Simulation summary

MoN$_{2}$ (P$\bar{6}$m2, #187)
functional: r2SCAN meta-GGA
density ρ: 7.26 g cm⁻³
cohesive energy: 5.47 eV atom⁻¹

Ni$_{3}$CrB$_{5}$ (Cmcm, #63), NM calculation
functional: r2SCAN meta-GGA
volume: 7.7 Å3/atom